At the r2SCAN+U level, Cs2RbMnF6 (I4/mmm) shows a formation energy of -3.0 eV per atom.

According to r2SCAN+rVV10, Ta$_{2}$Nb$_{2}$SiTe$_{4}$ (C2/m) (no spin) has a density of 7.61 g/cm³, a cohesive energy of 5.65 eV/atom and a states at Fermi level of 0.098 per eV per atom.